Computed values

Compound, Space group, Method, Remark, ΔHf [eV per atom]
Y3TaO7, Cmme, MACE-MPA-0 (machine-learned potential), -, -3.31
NaMgAlO3, C2/c, r²SCAN, -, -2.51
BiSb3Se6, No. 160, PET-OMAD-S+D3(BJ) (machine-learned potential), -, -0.28
ReWS4, No. 187, rev-vdW-DF2, -, -0.67
ordered GeSe0.875Te0.125, No. 12, r²SCAN+rVV10, doubtful: it includes the strain energy of another functional's geometry, -0.14
Ti3C2Cr, No. 194, r²SCAN, doubtful: it includes the strain energy of another functional's geometry, -0.60
BiSbPI, No. 156, GGA-PBE, doubtful: it includes the strain energy of another functional's geometry, 0.00
NbRu, R-3m, PBE+SOC, -, 0.08